DFT results

When SmSeF (P4/nmm) (at the lattice parameters of SmSF) is calculated with DFT-HSE06 (remark: doubtful), the calculated E_gap is 0.49 eV.

When BaLuP2O8 (P-3m1) (at 2 GPa) is calculated with DFT-HSE06, the calculated E_gap is 0.00 eV.

We ran HSE06+D3(BJ) on C7H3F2P (P21/m) (remark: doubtful: the cell isn't fully relaxed) and found that its calculated E_gap is 3.41 eV.

When W₂NbTa (Pmmm) ((001) biaxial strain, ε = +1.5%) is calculated with PBEsol+DMFT, the calculated E_gap is 0.00 eV.

When C₇H₅NS₅ (P1̄) is calculated with M06-SX (remark: doubtful: the cells may differ in a second way, such as a distortion that only some of them made, so their differences needn't come from the stated change), the calculated E_gap is 2.03 eV.

When SbPSe₄ (P1̄) is calculated with PBE0, the calculated E_gap is 2.34 eV.

We ran PBEsol+DMFT on HfNbCGe (P-3m1) (on the lattice of HfNbCSn) and found that its calculated E_gap is 0.00 eV.

We ran WC on Bi₃Ba₄LiO₁₂ (Im3̄m) (at the lattice parameters of LiBa₄Ta₃O₁₂) and found that its calculated E_gap is 0.75 eV.

We ran r2SCAN+SOC on Mo₃NbHf₂ (R3̄m) ((0001) biaxial strain, ε = +1%) and found that its calculated E_gap is 0.00 eV.

We ran DFT-HSE06 on KLiTlAs (R3m) and found that its calculated E_gap is 1.05 eV.

We ran mBEEF on indium bismuthide (P4/nmm) ((110) biaxial strain, ε = +1.6%) and found that its calculated E_gap is 0.00 eV.

When C₄Br₄S₃ (P1̄) ((010) biaxial strain, ε = -1.5%) is calculated with DSH, the calculated E_gap is 3.90 eV.

We ran DFT-HSE06 on HgPtSr₂ (R3m) and found that its calculated E_gap is 0.00 eV.

When HgMn3Se3Te (P3m1) is calculated with HISS (remark: not the ground state), the calculated E_gap is 1.24 eV.

When Sc2P2Se3Te3 (Pm) (at 4 GPa) is calculated with DFT-HSE06, the calculated E_gap is 0.43 eV.

When Cu₃AlCo₃ (Imm2) is calculated with PBEsol+DMFT, the calculated E_gap is 0.00 eV.